Formula; Space group; Case; Theory; Formation energy [eV]
TaNb3P4; Pm; neutral Nb vacancy (site 2 of 3), 32-atom cell, from the pure elements; DFT (PBE); 2.26